crystal & space group & case & theory & result \\
\hline
URuGa5 & P4/mmm & neutral Ru-on-Ga antisite (11-fold site), 28-atom cell & GGA-PBEsol & average DOS within approximately ±0.4 eV of the Fermi level 0.916 states/eV per atom; total spin magnetic moment of the cell 0.002 μB; maximum site-projected spin moment 1.621 μB \\
orthorhombic W-Mo-Cr compound W$_{4}$Mo$_{4}$Cr (010) & Fmmm & 4.7 Å slab & HSE & average DOS within approximately ±0.2 eV of the Fermi level 0.619 states/eV per atom \\